First-principles data

| Crystal | Symmetry | Case | Functional | Remark | Result |
|---|---|---|---|---|---|
| the reaction BC* → B* + C* on Rh(111) | - | - | RPBE//rev-vdW-DF2 | - | energy barrier for the surface reaction from the adsorbed initial state 0.87 eV |
| 3C-silicon carbide | F$\bar{4}$3m | substitutional rhodium impurity at the silicon site ($\mathrm{Rh_{Si}}$), in its lowest form at each charge | r²SCAN | the spin is unsure; one charge would lose its carrier to a band; not checked against measurements | transition level ε(0/−) measured from the VBM 1.85 eV; pressure coefficient of the energy separation from the VBM up to the (0/-1) level 6 meV/GPa; shift per unit pressure of the (0/-1) trap depth measured from the conduction band edge, E$_{C}$ − E$_{T}$ -8 meV/GPa |
| missing gallium atom with added H near the interface of amorphous HfO$_{2}$ on amorphous InGa$_{3}$Zn$_{2}$O$_{8}$ | - | 3.0 Å into the amorphous InGa3Zn2O8 from interface 1 | r²SCAN | one site in one model; the passivant doesn't stay bonded at the defect; its depth differs with its charge; this method missed its lab check | equilibrium O-H bond length, charge state +1 0.972 angstrom; harmonic O-H bond-stretching frequency, q = +1 3622 cm-1; anharmonic O–H stretching frequency, charge state +1 3421 cm-1; O-D stretch frequency in the harmonic approximation, charge state +1 2637 cm-1; anharmonic O-D LVM wavenumber, q = +1 2530 cm-1 |
| amorphous SiO$_{2}$ surface with OH at an areal density of 4.1 nm⁻² | - | B atom (bonded to 3 O of the surface) of the adsorbed product of the step O-H* + (O)2BCl* → (O)3B* + HCl (earlier: BCl3 binds at O-H and loses Cl as HCl, then the grafted group loses Cl as HCl to another O-H), coverage 0.69 per nm² | PBEsol ΔSCF on r2SCAN+rVV10 geometries | not checked against measurements; one small patch, and a learned potential made the glass; the surface is metastable, as it has a lower form; the product may have lower forms | B 1s BE shift from B with 3 bonded Cl neighbors in BCl$_{3}$ vapor -0.99 eV |
| otherwise hydrogen-covered germanium (110) face | - | band of the Ge-H stretch of GeH bonded to four Ge (one mode per cell) at the reacting site after the step GeH3* → GeH* + H2(g) (at two bonded surface atoms (Ge-GeH3 and Ge-H)), 1.4 nm² cell | r2SCAN+rVV10 | the product may have lower forms | mean length of the bonds involved in the stretch 1.547 angstrom; interatomic force constant along the bond axis, from the Cartesian Hessian 14.5 eV/Å² |
| gaseous GaMe2I⁻ | - | doublet, anion of: iododimethylgallium | ωB97X-D3(BJ) | - | zero-point energy 1.936 eV |
| CH$_{3}$NH(ads) → CH$_{2}$NH(ads) + H(ads) on Al-terminated Al$_{3}$Ta(110) | - | - | harmonic transition-state theory on rev-vdW-DF2 | this method missed its lab check on barriers | log₁₀ of the forward rate constant k$_{f}$ (s⁻¹) at 200 °C -5.5; log₁₀ of the forward rate constant k$_{f}$ (s⁻¹) at 300 °C -2.4; log₁₀ of the forward rate constant k$_{f}$ (s⁻¹) at 400 °C -0.2; log10 of the backward rate constant in site⁻¹ s⁻¹ at 300 °C and unit coverages 7.5 |
| bare (110) face of molybdenum | - | MoO2Cl2 adsorbed on a full inhibitor layer of isopropanol (bound by iPrOH → C3H7O* + ½ H2; 3.9 per nm²), 1.54 nm² cell | transition-state theory on optB88-vdW//r2SCAN+rVV10 | not checked against measurements; with estimated vibrations | activation energy of non-dissociative desorption at 400 °C (Arrhenius) 0.95 eV; log10 k$_{des}$ (k$_{des}$ in s⁻¹) for desorption of the intact molecule at 250 °C 9.0; log10 k$_{des}$ (k$_{des}$ in s⁻¹) for desorption of the intact molecule at 400 °C 11.1; log10 k$_{des}$ (k$_{des}$ in s⁻¹) for desorption of the intact molecule at 550 °C 12.4 |